First-principles data

[r²SCAN+U] NaMnZr2F11 (space group C2/m, monoclinic), (100) face, terminated by a half layer of F over F: outward relaxation of surface F atoms relative to the slab center = -0.03 Å
[r²SCAN] HfTe (space group P-6m2, hexagonal): Hf–Te nearest-neighbor distance = 2.90 Å
[r²SCAN with HSE06 band edges] YWB4 (space group Pbam, orthorhombic), C substitutional on B (C_B), 4h site at (0.13, 0.97, 0.5): ε(+/0) − E_v = 0.42 eV, E_c − ε(+/0) = 0.01 eV
[PBE0] baddeleyite-type hafnia, Lu-Ta pair (Lu_Hf–Ta_Hf): ε(+/0) − E_v = 0.67 eV, ε(0/-) − E_v = 5.17 eV, ε(-/2-) − E_v = 5.80 eV
[r²SCAN] AgRhF6 (space group P-1, triclinic), (10-1) face, terminated by F over 2 F, from the bulk band edges: E_vac − E_CBM = 7.86 eV
[r²SCAN with HSE06 band edges] tetragonal BTO, N substitutional on O (N_O), 2c site (0.5, 0, 0.52), most favorable growth conditions for this defect (remark: By its imaginary polar vibration the perfect crystal would distort at 0 K, and these numbers are for the undistorted form): formation energy in the +3 charge state with the Fermi level at the valence band maximum = -1.77 eV, formation energy in the +2 charge state with the Fermi level at the valence band maximum = -0.61 eV, formation energy in the 0 charge state with the Fermi level at the valence band maximum = 2.05 eV, formation energy in the -1 charge state with the Fermi level at the valence band maximum = 3.52 eV
[r²SCAN+rVV10] SbAsTe3 (space group C2/m, monoclinic), (201) face, terminated by Te over Te and As, from the bulk band edges: E_vac − E_CBM = 4.52 eV
[r²SCAN] YNb3S6 (space group P6_3/mcm, hexagonal), (10-11) face, terminated by S over S, Nb and S: work function = 4.59 eV
[r²SCAN] Ba2CaUO6 (space group P21/c), (010) surface, ending in O over O and Ba2CaUO2: surface energy = 1.04 J/m^2
[r²SCAN] GdScS3 (space group Pnma, orthorhombic), (121) face, terminated by S over 2 S, S and S: outward relaxation of surface S atoms relative to the slab center = 0.06 Å
[r²SCAN] tau-boride Co20Al3B6, (111) face, terminated by Co over Al: work function = 4.75 eV
[r²SCAN] Ga0.923B0.077P (space group F-43m), random alloy: mean atomic volume = 19.5 Å^3/atom
[HSE] HZO (space group Pc, monoclinic), W interstitial migration, ordered ferroelectric, charge state +6 (remark: r2SCAN's barrier changed by -1.08 eV from the smaller supercell to the larger, so it may not be converged in the cell's size; In r2SCAN a form with the displaced host atom further from the guest, or the host further rearranged, lies up to 0.8 eV below the lowest compact form; The r2SCAN search in 96 sites also met a path whose top is at only about 2.0 eV): migration energy along [0 0 1] = 2.83 eV
[HSE] Sr2Mn2SnO8 (space group C2/m, monoclinic), (31-1) face, terminated by 2 O over Mn, from the bulk band edges: E_vac − E_VBM = 6.67 eV
[DD-RSH-CAM] InAl7N8 (space group Cm, monoclinic), Si substitutional on Al (Si_Al), on the 4b lattice site at 0.25, 0.25, 0.5: ε(+/0) − E_v = 5.23 eV, E_c − ε(+/0) = 0.06 eV
[r²SCAN] Na2Cu2ZrS4 (space group C2/m, monoclinic), (001) face, terminated by Na over S: theoretical surface band gap = 0.11 eV
[r²SCAN+rVV10] chalcopyrite InGaSb2, (110) face, terminated by Sb over InGa: surface energy = 0.61 J/m^2
[r²SCAN with HSE06 band edges] Mg5ZnO6 (space group C2/m), Mg vacancy, site 4g at 0 0.33 0, in the growth that favours it most (remark: further charges may be stable): formation energy in the +2 charge state with the Fermi level at the valence band maximum = 4.09 eV, formation energy in the -1 charge state with the Fermi level at the valence band maximum = 4.48 eV, formation energy in the -2 charge state with the Fermi level at the valence band maximum = 6.14 eV
[r²SCAN with HSE06 band edges] w-aluminum nitride, C substitutional on Al (C_Al): number of unpaired electrons (q = +1) = 0.00, number of unpaired electrons (q = 0) = 1, number of unpaired electrons (q = -1) = 0.00
[r²SCAN] TiIrPtAl (space group I-4m2, tetragonal), (112) face, terminated by TiIrPtAl over TiIrPtAl: isotropic surface stress f (tensile positive) = 2.8 N/m
[r²SCAN] ZnSc2Se4 spinel, (111) face, terminated by a half layer of Sc over Zn: surface energy = 0.68 J/m^2
[HSE] Y-211 (Y211), (011) face, terminated by Cu over 2 O, from the bulk band edges: E_vac − E_VBM = 5.66 eV
[r²SCAN with HSE06 band edges] BaSr2O3 (space group P-3m1, trigonal), native O interstitial (O_i) (remark: further charges may be stable): ε(0/2-) − E_v = 2.66 eV, E_c − ε(0/2-) = 1.49 eV
[r²SCAN] LuAgSn (space group P-62m, hexagonal), (0001) face, terminated by Ag3Sn2 over Lu3Sn: work function = 4.78 eV